Calculated properties

At the r2SCAN+rVV10 with HSE06 band edges level, KLaO2 (0001) (R-3m) grown on HfO2 (101) (P42/nmc) shows a valence band offset of KLaO2 with respect to HfO2 of 5.21 eV and a conduction band offset of KLaO2 with respect to HfO2 of 4.03 eV.

At the r2SCAN with HSE06 band edges level, the ReB2/4H-SiC (000-1) contact (remark: this method failed its lab check) shows an electron Schottky barrier of 1.05 eV and a hole Schottky barrier of 2.09 eV.